Calculated properties

| Compound | Space group | Method | Bulk modulus [GPa] |
|---|---|---|---|
| Tl3O4 | Fd-3m | GGA-PBEsol | 106 |
| MgMnSi | P4/nmm | r²SCAN | 71 |
| W3Al | Pm-3n | r²SCAN | 268 |
| MgMn2As2 | P-3m1 | r²SCAN | 63 |
| Cd2Ge2AsP3 | C2 | r2SCAN+rVV10 | 73 |
| LiSr2AlGe2 | Ibam | r2SCAN+rVV10 | 46 |
| Tl5Hg2Te5 | C2/m | r2SCAN+rVV10 | 27 |
| La4Te7 | P-4b2 | r2SCAN+rVV10 | 50 |
| Y2Ir2Zn | Immm | r²SCAN | 129 |
| Fe4GeAs3 | Pm | r²SCAN | 85 |
| KTmO2 | R-3m | r²SCAN | 96 |
| AgIn2AsS2 | Cm | r2SCAN+rVV10 | 60 |
| Zn4TeS3 | R3m | r²SCAN | 68 |
| MnGe2Se4 | Pnma | r²SCAN | 30 |
| Cd4Te3S | R3m | r²SCAN | 43 |
| Na3TlO2 | Pnma | r²SCAN | 42 |